We ran r2SCAN+rVV10 on Zr(OiPr)4 adsorbed on hydroxylated α-Al2O3(0001), with 15.3 bridging OH per nm² (coverage 0.73 per nm², intact) (remark: not checked against measurements; counts from the monomer, though the vapour can be largely dimers) and found that its binding energy to the surface (negative if bound) is -2.10 eV.
When an O atom (neighbours Ga at 1.82 Å (which has 4 O), Zn at 1.89 Å (4 O), Zn at 1.90 Å (5 O)) in low-density amorphous InGaZnO₄ (5.53 g/cm³) (defect-free, quenched sample 6) is calculated with HSE06 ΔSCF on r2SCAN geometries (remark: not checked against measurements; a learned potential made the glass), the O 1s core-level shift (CLS) from the mean O binding energy in the pristine film is -0.33 eV.